Mg2TcH7 [C2/c], species: H2 / DFT (r2SCAN) / average H2 desorption energy for complete release: 0.80 eV per molecule / relative mass loss Δm/m0 on full H2 removal: 4.59 %